First-principles data

When GaInO6Y2 [P-6m2] (+0.5% biaxial strain in the (10-10) plane) is calculated with PBEsol, the mean atomic volume is 13 Å³ per atom.
We ran PBEsol on SiSn [Cm] (+0.75% biaxial strain in the (001) plane) and found that its mean atomic volume is 27 Å³ per atom.
When FeNi4Pd2Pt [P4mm] is calculated with EAM (force field), the mean atomic volume is 12 Å³ per atom.
We ran EAM (force field) on CuFe [P-6m2] (-1% biaxial strain in the (10-10) plane) and found that its mean atomic volume is 12 Å³ per atom.